We ran HSE06 ΔSCF on r2SCAN geometries on Sb_Ge in rutile germanium(IV) oxide (charge +1, atom: Ge with 6 O at 1.85 to 1.91 Å, 2.9 Å from the defect) (remark: such values missed their lab check) and found that its Ge 2p binding energy shift with respect to the pristine bulk is 0.41 eV.
When a Ge atom (bonded to 4 O at 1.75 to 1.76 Å; 4.2 Å into the amorphous GeO2 from the interface) in a stack of (001) germanium with a nitrided GeO₂ dielectric is calculated with PBEsol ΔSCF on HSE06 geometries (remark: atoms' shifts narrowly missed their lab check; one small model of the interface; a final state kept from drawing electrons into an empty level; includes this model's interface dipole), the Ge 2p binding energy shift relative to the average inside the Ge layer is 2.23 eV, the Ge 2p binding energy shift without final-state screening, measured from the average line inside the germanium is 0.42 eV and the final-state contribution to the Ge 2p core-level shift relative to the mean line inside the germanium is 1.81 eV.
When Y on Ge's site in diamond-cubic Ge [Fd-3m] (at the measured lattice, charge +1, atom: Ge with 4 Ge at 2.44 to 2.63 Å and 1 Y at 2.89 Å, 2.9 Å from the defect) is calculated with HSE06 ΔSCF on r2SCAN geometries (remark: such values missed their lab check; one k-point can split like atoms by about 0.3 eV), the Ge 2p binding energy shift with respect to the pristine bulk is 0.27 eV.
When the P_Si-Hᵢ complex in zinc-blende GeSi (an ordered alloy, charge 0, atom: Ge with 3 Si at 2.42 Å and 1 P at 2.73 Å, 2.7 Å from the defect) is calculated with HSE06 ΔSCF on r2SCAN geometries (remark: such values missed their lab check; one k-point can split like atoms by about 0.3 eV), the Ge 2p binding energy shift with respect to the pristine bulk is -0.59 eV.